PET-OMAD-S (machine-learned potential) gives TaNb2AsSb2 in Imm2 a bulk modulus of 146 GPa.
r²SCAN predicts that LiCuP2 in C2/m has an average volume per atom of 17.8 Å3/atom.
HSE06+BSE gives Li4Cl3Br in Pm-3m (+2.4% biaxial strain in the (001) plane, other dimensions held) a binding energy of the lowest zero-momentum exciton of 0.690 eV, an energy of the lowest optically active exciton of 6.323 eV and a n_BSE(589 nm) of 1.879.
HSE predicts that Hf4GeSn3 in P-43m (on the lattice of Pb4GeSn3) (remark: without LO-TO splitting) has a highest optical phonon frequency at Γ of 166 1/cm.